r²SCAN+rVV10 with HSE06 band edges predicts that Bi2Te3 monolayer on a Zn (10-10) electrode (remark: this method failed a lab check: a barrier's change between two contacts, against spectra) has a p-type SBH of 1.28 eV.